Simulation summary

## Ga3LaPd (100) [I-4m2], 6.3 Å film
DFT (LDA) results
work function: 3.9 eV

## S4SnTa [P2/m], two-dimensional structure, 2 layers
DFT (r2SCAN) results
work function: 5.6 eV

## MoS4W [C2/m], two-dimensional structure, 1 layer
PBE+D3(BJ) results
electron affinity: 4.0 eV

## rutile magnesium difluoride [P42/mnm], O-on-F substitution, under +1.5% of biaxial strain in the (001) plane, 1 in 16
SevenNet-0 (machine-learned potential) results
substitution energy: 4.0 eV

## C2N4Si [Pn-3m], Al-on-C substitution, 1 in 8
DFT (PBE) results
remark: doubtful: the moment doesn't fit the electron count, so bands are partly filled on this k-mesh
net spin moment of the cell: 0.900 μB
largest spin moment on one atom: 0.192 μB

## Sr2FeO4 [I4/mmm], (001) surface, 12.4 Å film
DFT (PBE) results
mean distance to the nearest neighbour: 2.105 Å
distance between the film's outermost nuclei: 10.07 Å
shortest distance between two atoms: 1.905 Å

## zinc-blende magnesium selenide (110), 4.2 Å film
DFT (PBE) results
ionization potential: 6.6 eV

## AlGa3O6 [R3], Ge-on-Ga substitution (site 3 of 3), 1 in 12
DFT (PBEsol) results
substitution energy: 2.6 eV